DFT (r2SCAN) run on thortveitite-type indium germanate finished: ΔHf = -1.82 eV per atom
DFT (r2SCAN) run on RbSbO2 (C2/c) finished: ΔHf = -1.63 eV per atom
DFT (r2SCAN) run on Sr4IrO6 (R-3c) finished: ΔHf = -2.50 eV per atom
r2SCAN+rVV10 run on LaIn2Bi2 (P63/mmc) finished: ΔHf = -0.39 eV per atom
DFT (r2SCAN) run on Ba2NF (R-3m) finished: ΔHf = -1.97 eV per atom
DFT (r2SCAN) run on Mg2TeO5 (C2/c) finished: ΔHf = -2.12 eV per atom
HSE06+D3 run on ZnSiBi2 (I-42d) finished: ΔHf = 0.25 eV per atom
r2SCAN+rVV10 run on InGeSe3 (P-31m) finished: ΔHf = -0.52 eV per atom
DFT (r2SCAN) run on Mn3Fe3Ga2 (Pmmm) finished: ΔHf = -0.11 eV per atom
DFT (r2SCAN) run on Pd8PbH4 (I4/mmm) finished: ΔHf = -0.16 eV per atom
DFT (r2SCAN) run on Sr2GdRuO6 (P21/c) finished: ΔHf = -2.68 eV per atom
DFT (r2SCAN) run on Zr3GaO (Cmcm) finished: ΔHf = -1.50 eV per atom